First-principles data

hexagonal MgCdV₃O₈ (No. 186) by DFT (r2SCAN) -> largest local spin magnetic moment μ_spin 1.020 μB
orthorhombic TiSiO₄ (titanium orthosilicate) (No. 51), in the unit cell of SnSiO₄ by DFT (PBE) (remark: doubtful) -> effective mass of electrons 1.48 m₀
rhombohedral FeLa₂BiO₆ (No. 148), -1.6% axial strain in the [1-100] direction by DFT (PBEsol) -> magnetic moment 0.50 μB per atom
tetragonal Fe₂Co₃Pt₃ (No. 99) by LAK -> magnetic moment 1.65 μB per atom